Computed values

Ga2MnS4 in I-4, no. 82 (-1.5% biaxial strain in the (001) plane) was studied in PBEsol+DMFT, where its largest long-lived d-shell local moment in the paramagnetic state equals 4.775 μB and its largest instantaneous d-electron local moment equals 4.799 μB. Within PBEsol+DMFT, NiCo2Si3P6 in C2, no. 5 (-1.2% biaxial strain in the (010) plane) is found to have a largest long-lived d-shell local moment in the paramagnetic state of 0.262 μB, a largest instantaneous d-electron local moment of 1.413 μB and a quasiparticle mass enhancement factor m*/m_b of 1.332.